Computed values

With DFT (r2SCAN), we obtain for manganese at the tin position in SnO2 glass (mean over sites) (remark: the same calculation in HSE06 failed its lab check; a learned potential made the glass; only 2 of 6 sites gave a value) a double acceptor level (−/2−) above Ev of 2.29 eV.
With hybrid DFT (HSE06), we obtain for Ru on Al's site in amorphous AlN (mean over sites) (remark: this method failed its lab check in oxides; a learned potential made the glass) a U_eff (q = +1) of 1.11 eV and a U_eff (q = 0) of 0.91 eV.